First-principles data

Compound	Space group	Theory	Result
orthorhombic CaTi2O4	No. 63	TPSS	DOS within ~0.4 eV of E_F 0.418 states/eV per atom
orthorhombic CaZn2Ge2	No. 69	r²SCAN+SOC	DOS within ~0.4 eV of E_F 0.239 states/eV per atom
tetragonal CdPbS2	No. 123	HSE06 hybrid DFT	DOS within ~0.4 eV of E_F 0.079 states/eV per atom; maximum phonon frequency at Γ (simulation cell) 171.3 cm-1; enthalpy of mixing ΔH_mix from the Fm-3m end members PbS and CdS 83.50 meV atom⁻¹
HfZrW2V4Ge4	I4mm	DFT-LDA	DOS within ~0.4 eV of E_F 0.597 states/eV per atom